Calculated properties

Ta impurity at the Σ5 (210)[001] symmetric tilt grain boundary in face-centered cubic Rh, A = 0.81 nm² per solute by DFT (PBEsol) (remark: the same calculation in r2SCAN missed its lab check) -> lowest segregation energy, referenced to a substitutional site in bulk Rh (negative values favour segregation) -0.12 eV